NiTiS2 (010) surface [Imm2], 11.2 Å slab by MACE-MPA-0 (machine-learned potential) => E_surf 0.6 J/m²